First-principles data

MgSnAsP (space group I212121, orthorhombic) by r2SCAN+rVV10 → energy above hull 3 meV/atom, cohesive energy 3.37 eV/atom, density 3.97 g/cm³, formation energy with spin-orbit coupling -0.399 eV/atom